According to transition-state theory on rev-vdW-DF2//r²SCAN+rVV10, the reaction [C4H9S]* + MoCp2H2 → H* + [C4H9S]MoH(C5H5)2 (MoCp2H2 = bis(cyclopentadienyl)dihydridomolybdenum) at a full inhibitor layer of butanethiol (bound by BuSH → C4H9S* + ½ H2; 6.1 per nm²) on bare W(110) (1.48 nm² cell, gas at 10 Pa) (remark: not checked against measurements; from a constrained structure, not a true saddle; the final products' energy is unknown; with estimated vibrations) has a log10 of the net rate per site in s⁻¹, ignoring competing reactions (150 °C) of -74.1, a log10 of the net rate per site in s⁻¹, ignoring competing reactions (250 °C) of -60.1 and a log10 of the net rate per site in s⁻¹, ignoring competing reactions (350 °C) of -50.6.
At the transition-state theory on HSE06-D3(BJ)//r²SCAN+rVV10 level, the reaction MoOCl4 → MoOCl4* (with its Mo=O added across a bond of the surface's Si, which opens) on α-cristobalite SiO2(101) with 4.9 Cl per nm² (1.63 nm² cell, gas at 10 Pa) (remark: r2SCAN+rVV10 missed its lab check on sticking probabilities; with estimated vibrations) shows a log10 of the rate constant of the reaction from the adsorbed state in s⁻¹ (250 °C) of -11.7.
According to r²SCAN+rVV10, the reaction Hf(NMe2)4 → Hf(NMe2)3* + NMe2* (Hf(NMe2)4 = tetrakis(dimethylamido)hafnium) at a full inhibitor layer of 1-hexene (bound by BuCHCH2 → C6H11* + ½ H2; 4.4 per nm²) on clean ruthenium (0001) surface (1.57 nm² cell) (remark: not checked against measurements; from a constrained structure, not a true saddle) has a transition-state energy (relative to the separated reactants) of 3.83 eV, an activation barrier (from the adsorbed state) of 4.56 eV and a shift of the transition-state energy by the inhibitor (inhibited less uninhibited surface, each at its best site) of 7.02 eV.
According to transition-state theory on r²SCAN+rVV10 (no better than guessing on published processes), the initial uptake of dicarbonyl(cyclopentadienyl)(ethyl)ruthenium with no inhibitor on bare TiN(100) versus amorphous SiO2 with 4.1 OH per nm² (precursor at 10 Pa) (remark: this method missed its lab check on sticking probabilities; first steps on ideal surfaces, not a film's selectivity; one patch of a glass that a learned potential made; the limits are for a further step that takes 1 s or no time; the slab has a lower form; this approach missed its lab check on selectivity; uptake on SiO2 is rough; uptake on TiN(100) may be too high) has a lower limit of log10 of the uptake rate on TiN(100) over that on SiO2 (250 °C) of 4.7, a lower limit of log10 of the uptake rate on TiN(100) over that on SiO2 (350 °C) of 4.1, a upper limit of log10 of the uptake rate on TiN(100) over that on SiO2 (250 °C) of 6.1 and a upper limit of log10 of the uptake rate on TiN(100) over that on SiO2 (350 °C) of 5.6.
According to HSE06-D3(BJ)//r²SCAN+rVV10, the reaction O-H* + Mo(NtBu)2(NMe2)2 → O-Mo(NtBu)(NHtBu)(NMe2)2* (Mo(NtBu)2(NMe2)2 = bis(tert-butylimido)bis(dimethylamido)molybdenum) on amorphous HfO₂ film surface with an areal OH density of 6.7/nm² (2.39 nm² cell) (remark: r2SCAN+rVV10 missed its lab check on barriers; one patch of a glass that a learned potential made) has an activation barrier (from the adsorbed state) of 0.56 eV and a transition-state energy (relative to the separated reactants) of -1.25 eV.
According to transition-state theory on rev-vdW-DF2//r²SCAN+rVV10, the reaction [C4H9S]* + Hf(NMe2)4 → NMe2* + [C4H9S]Hf(NMe2)3 (Hf(NMe2)4 = tetrakis(dimethylamido)hafnium) at a full inhibitor layer of butanethiol (bound by BuSH + OH* → C4H9S* + H2O; 3.8 per nm²) on amorphous-like RuO₂ layer on Ru(0001) with 3.8 surface OH per nm² (modelling Ru's native oxide) (1.57 nm² cell, gas at 10 Pa) (remark: not checked against measurements; from a constrained structure, not a true saddle; its electronic state is in doubt; one patch of a glass that a learned potential made; the separated products may be too high; with estimated vibrations) has a log10 of the net rate per site in s⁻¹, ignoring competing reactions (150 °C) of -18.2, a log10 of the net rate per site in s⁻¹, ignoring competing reactions (250 °C) of -15.7 and a log10 of the net rate per site in s⁻¹, ignoring competing reactions (350 °C) of -14.0.
At the transition-state theory on rev-vdW-DF2//r²SCAN+rVV10 level, the reaction Si2H6 → SiH3* + SiH3* on Ge(100)-2×1:H, with a single H on every dimer atom (1.28 nm² cell, gas at 10 Pa) (remark: this method missed its lab check on sticking probabilities; a lower path may exist; the product can fall back, so it assumes a further step that takes 1 s; with estimated vibrations) shows a log10 of the net rate per site in s⁻¹, ignoring competing reactions (150 °C) of -24.5, a log10 of the net rate per site in s⁻¹, ignoring competing reactions (250 °C) of -22.0, a log10 of the net rate per site in s⁻¹, ignoring competing reactions (350 °C) of -20.3 and a log10 of the net rate per site in s⁻¹, ignoring competing reactions (450 °C) of -19.0.
At the transition-state theory on r²SCAN+rVV10 level, MoCl5 adsorbed on a full inhibitor layer of butylamine (bound by BuNH2 → C4H10N* + ½ H2; 5.6 per nm²), less one molecule per cell, on clean (100)-oriented TiN surface (1.78 nm² cell) (remark: not checked against measurements; with estimated vibrations) shows a Arrhenius activation energy of molecular desorption (400 °C) of 3.55 eV, a log10 of the prefactor of molecular desorption in s⁻¹ (400 °C) of 19.3, a log10 of the rate constant of molecular desorption in s⁻¹ (250 °C) of -15.0, a log10 of the rate constant of molecular desorption in s⁻¹ (400 °C) of -7.3 and a log10 of the rate constant of molecular desorption in s⁻¹ (550 °C) of -2.5.
At the transition-state theory on ωB97M-V//r²SCAN+rVV10 level, the reaction Ru(acac)2(CO)2 → Ru(acac)2(CO)* + CO (Ru(acac)2(CO)2 = bis(acetylacetonato)dicarbonylruthenium) on hydroxylated m-ZrO₂(-111), bridging OH coverage 4.5 nm⁻² (1.33 nm² cell, gas at 10 Pa) (remark: r2SCAN+rVV10 missed its lab check on sticking probabilities; crowded by its periodic images; includes a rearrangement of the surface; the adsorbed molecule has a nearly broken bond; with estimated vibrations) shows a log10 of the net rate per site in s⁻¹, ignoring competing reactions (150 °C) of -15.7, a log10 of the net rate per site in s⁻¹, ignoring competing reactions (250 °C) of -10.0, a log10 of the net rate per site in s⁻¹, ignoring competing reactions (350 °C) of -6.4 and a log10 of the net rate per site in s⁻¹, ignoring competing reactions (450 °C) of -5.6.
According to transition-state theory on optB88-vdW//r²SCAN+rVV10, the reaction C8H17S* + H2 → OctSH + H* at a full inhibitor layer of 1-octanethiol (bound by OctSH → C8H17S* + ½ H2; 5.9 per nm²) on bare Mo(110) (1.54 nm² cell, gas at 10 Pa) (remark: r2SCAN+rVV10 missed its lab check on layers' densities and losses; a higher saddle may lie on the way) has a log10 of the net rate per site in s⁻¹, ignoring competing reactions (150 °C) of -27.2, a log10 of the net rate per site in s⁻¹, ignoring competing reactions (250 °C) of -19.6, a log10 of the net rate per site in s⁻¹, ignoring competing reactions (350 °C) of -14.8 and a log10 of the net rate per site in s⁻¹, ignoring competing reactions (450 °C) of -11.4.
At the transition-state theory on r²SCAN+rVV10 level, the reaction O-H* + Ru(EtCp)2 → O-Ru(EtCp)* + EtCpH (Ru(EtCp)2 = bis(ethylcyclopentadienyl)ruthenium) at a full inhibitor layer of 3-hexyne (bound by hexyne + H* → C6H11*; 2.8 per nm²), less one molecule per cell, on wz-CoO(0001) with 5.7 bridging OH nm⁻², as a model of the native oxide on cobalt (1.40 nm² cell, gas at 10 Pa) (remark: not checked against measurements; with estimated vibrations) shows a log10 of the net rate per site in s⁻¹, ignoring competing reactions (150 °C) of -23.1, a log10 of the net rate per site in s⁻¹, ignoring competing reactions (250 °C) of -18.9 and a log10 of the net rate per site in s⁻¹, ignoring competing reactions (350 °C) of -16.0.
According to rev-vdW-DF2//r²SCAN+rVV10, the reaction MoCl5 → MoCl5* (between the inhibitors) at a full inhibitor layer of butylphosphonic acid (bound by BuPO3H2 → PC4H10O3* + ½ H2; 5.4 per nm²), less one molecule per cell, on bare Co(0001) (1.47 nm² cell) (remark: not checked against measurements; the inhibitors move aside, over an unknown barrier) has a reaction energy (from the separated reactants to the adsorbed products) of -0.86 eV.